DFT results

## HgZn3STe3(010) slab (space group Amm2, no. 38), 8.5-Å-thick slab
HISS results
ionization potential: 5.96 eV

## Ag4Zn5, (100) film, about 8 Å thick ({110} on the underlying cubic axes)
DFT-PBEsol results
density of states within about 0.2 eV of the Fermi level: 0.341 states/eV per atom

## CoNiCu3Al5 (space group P4mm), (110) surface, 4.1 Å film
r²SCAN+rVV10 results
net magnetic moment: 0.12 μB per atom

## CaZnGe (space group P6_3/mmc, no. 194), neutral germanium vacancy, supercell size: 24 atoms, reference: pure elements
vdW-DF3-opt2 results
remark: doubtful: it includes the strain energy of another functional's geometry
formation energy: 2.19 eV

## Ruddlesden-Popper Ba2SnO4 (space group I4/mmm, no. 139)
DFT (LDA) results
calculated widest gap near the Fermi level: 2.693 eV
calculated gap between filled and empty levels: 2.693 eV

## Co2Pd9Au (space group P4/mmm, no. 123), iron substitutional on cobalt, 1/8 substitution
DFT-PBEsol results
substitution energy: -0.59 eV

## InAl3PAs3(11-20) slab (space group R3m, no. 160), 10.1-Å-thick slab
HISS results
ionization potential: 6.06 eV

## Si8C5Ge3 (space group Cm), As substituting for Ge (site 1 of 3), 1 in 6
DFT-PBEsol results
remark: doubtful: it relaxed to a cell whose proportions differ from the given one's by over 8%
substitution energy: 0.08 eV

## CaPd2P2 (space group P2/m, no. 10), barium substitutional on calcium, 1/6 substitution
DFT-r2SCAN results
lattice constant a: 4.148 Å
lattice constant b: 4.143 Å
lattice constant c: 5.028 Å
mean distance from the doped site to its 16 nearest neighbours: 3.268 Å
change in volume per atom: 2.523 %

## Ba7In3O2 (space group P2/m, no. 10), lanthanum substitutional on barium (site 3 of 4), 1/14 substitution
DFT-HSE06 results
density of states within about 0.4 eV of the Fermi level: 0.411 states/eV per atom

## LaRhPdP2(100) slab (space group P4/nmm, no. 129), 6.3-Å-thick slab
rVV10 results
work function: 4.12 eV

## CuMnZrS4 (space group Imma, no. 74), neutral antisite manganese on the zirconium sublattice, calculated in a cell of 28 atoms
DFT-r2SCAN results
mean outward shift of the defect site's first shell of neighbours: -0.111 Å
largest shift of a host atom: 0.135 Å

## Sc4Ir2Rh(10-11) slab (space group R-3m, no. 166), 7.6-Å-thick slab
v2-sregTM results
density of states within about 0.2 eV of the Fermi level: 0.714 states/eV per atom

## In2PSb (space group P3m1, no. 156), tin substitutional on phosphorus, 1/9 substitution
DFT-r2SCAN results
lattice constant a: 4.399 Å
lattice constant c: 7.339 Å
mean distance from the doped site to its 4 nearest neighbours: 2.764 Å
change in volume per atom: 1.480 %

## CsKPdH4 (space group I-4m2), (100) surface, 9.1 Å film
DFT-HSE06 results
electron affinity: 1.48 eV

## Hg3ZnSe2Te2(11-20) slab (space group R3m, no. 160), 8.8-Å-thick slab
DFT-HSE06 results
ionization potential: 5.64 eV

## Cu4In3Sn (space group Pmm2), Pb substituting for In (site 2 of 3), 1 in 12
DFT-PBEsol results
density of states within about 0.4 eV of the Fermi level: 0.317 states/eV per atom

## CdO (space group P3m1), In substituting for Cd (site 2 of 6), 1 in 24
DFT-HSE06 results
calculated widest gap near the Fermi level: 0.611 eV
calculated gap between filled and empty levels: 0.000 eV
lab value: undoped CdO (Fm-3m): optical gap = 2.3 eV (direct)

## IrCoGe4 (space group P4/mmm)
MACE-MPA-0 (machine-learned potential) results
shear modulus (Hill average): 31.31 GPa
Young's modulus (Hill average): 86.89 GPa
elastic constant C11: 165.5 GPa
elastic constant C12: 99.70 GPa
elastic constant C13: 112.5 GPa
elastic constant C33: 184.3 GPa

## CsNa2F3(010) slab (space group Immm, no. 71), 9.1-Å-thick slab
HSE12s results
calculated smallest direct gap: 7.195 eV

## Ti3Ga, (111) film, about 9 Å thick, with Au for the outermost Ga
DFT (LDA) results
net magnetic moment: 0.00 μB per atom

## Cd6SSe2Te3 (space group Cm), neutral Se vacancy (site 2 of 2), 36-atom cell, from the pure elements
DFT-PBEsol results
formation energy: 2.51 eV

## WAlO4 (space group C2/m, no. 12)
HSEsol results
calculated widest gap near the Fermi level: 2.306 eV
calculated gap between filled and empty levels: 2.306 eV

## Co3PdNi2(11-20) slab (space group P3m1, no. 156), 6.3-Å-thick slab
r²SCAN+rVV10 results
net magnetic moment: 1.28 μB per atom